| compound | system | theory | remark | lower bound on the orders of magnitude by which uptake is faster on Cu(111) than on SiO2 at 150 °C | upper estimate of log10 of the uptake rate on Cu(111) relative to SiO2 at 150 °C |
|---|---|---|---|---|---|
| pristine Cu(111) compared to a-SiO2 with a surface OH density of 4.1 per nm² | initial uptake of HfI4 after the inhibitor acetic acid (100 Pa; a full layer wherever it stays), precursor gas at 10 Pa | transition-state theory on rev-vdW-DF2//r2SCAN+rVV10 (no better than guessing on published processes) | this method missed its lab check on sticking probabilities; first steps on ideal surfaces, not a film's selectivity; one patch of a glass that a learned potential made; the limits are for a further step that takes 1 s or no time; the reference surface relaxed to a lower form; the slab has a lower form; this approach missed its lab check on selectivity; uptake on Cu(111) is rough; uptake on SiO2 may be too high | -11.1 | -4.5 |